Al<sub>2</sub>Co<sub>3</sub>Ir<sub>2</sub>Ti [P-4m2], neutral Co vacancy defect (8-fold site), relative to the pure elements, supercell of 32 atoms
functional: PBEsol
formation energy E<sub>f</sub>: 1.05 eV

Sc4SiAsS2 [P2/m], neutral As vacancy, 32-atom cell, from the pure elements
functional: r2SCAN
formation energy E<sub>f</sub>: 3.63 eV

CrPt2Al [P4/mmm], neutral Al vacancy, 32-atom cell, from the pure elements
functional: PBEsol
formation energy E<sub>f</sub>: 2.95 eV

Sn<sub>3</sub>Hf<sub>2</sub>S<sub>10</sub> [P-3m1], neutral S vacancy defect (site 4 of 5), relative to the pure elements, supercell of 45 atoms
functional: r²SCAN+D3(BJ)-ATM
formation energy E<sub>f</sub>: 1.94 eV

Au4In3SnSb4 [Cm], neutral In-on-Sb antisite (site 2 of 4), 36-atom cell, from the pure elements
functional: PBEsol
formation energy E<sub>f</sub>: -0.55 eV

TaTi<sub>2</sub>Si<sub>6</sub> [C222], neutral antisite Ta on the Ti sublattice, relative to the pure elements, supercell of 36 atoms
functional: MS2
remark: doubtful: it includes the strain energy of another functional's geometry
formation energy E<sub>f</sub>: 0.08 eV

Ti<sub>2</sub>NbTa<sub>3</sub>C<sub>6</sub> [P3m1], neutral Ta vacancy defect (site 1 of 3), relative to the pure elements, supercell of 48 atoms
functional: r2SCAN
formation energy E<sub>f</sub>: 4.29 eV

SiGe [P2<sub>1</sub>/m], neutral antisite Ge on the Si sublattice (next to 3 Ge and 1 Si), Ge-rich limit, 48-atom supercell
functional: HSE06
remark: doubtful: it includes the strain energy of another functional's geometry
formation energy E<sub>f</sub>: 0.02 eV